Calculated properties

r2SCAN ΔSCF on r2SCAN+rVV10 geometries run on α-cristobalite SiO2 (101) with silanol number α_OH = 4.9 nm⁻² (single silanols), C atom (in a molecule with no bond to the surface; bonded to H, 2 C and Ru; one of 5 alike) of intact adsorbed (2,4-dimethylpentadienyl)(ethylcyclopentadienyl)ruthenium, coverage 0.61 × 10¹⁴ cm⁻² (remark: not checked against measurements) finished: core-level C 1s binding-energy shift (relative to C bonded to H, 2 C and Ru in gaseous Ru(EtCp)(dmpd), 1.43, 1.43 and 2.19 Å from its heavy neighbours) = 0.37 eV, initial-state part of the C 1s shift (relative to C bonded to H, 2 C and Ru in gaseous Ru(EtCp)(dmpd), 1.43, 1.43 and 2.19 Å from its heavy neighbours) = 0.89 eV, final-state (screening) part of the C 1s shift (relative to C bonded to H, 2 C and Ru in gaseous Ru(EtCp)(dmpd), 1.43, 1.43 and 2.19 Å from its heavy neighbours) = -0.52 eV